Crystal  Case  Theory  γ_surf [J/m2]
AuCu3-type LaPb₃  (111)-oriented surface, slab thickness = 11.5 Å  SevenNet-0 (machine-learned potential)  0.38